First-principles data

[r²SCAN+rVV10] Co/Al(2 ML)/Ru(0001) (single adatom, pseudomorphic film) (remark: this method missed its lab check on metal adatoms; probably depends on the cell's size; the added element's arrangement is assumed; one such structure, met by chance): adsorption energy referenced to the free atom, for the incorporated or reconstructed state = -4.964 eV
[PBEsol at r²SCAN's lattice] InP, Mg–Be complex (MgIn–BeIn), charge 0, Cs symmetry, local vibrational mode: the 2nd highest of 11 found about its light atoms (remark: the defect has a further local mode, which wasn't calculated; further local modes may be missing): harmonic mode frequency ω (64-site supercell, Brillouin zone sampled at one point) = 534 1/cm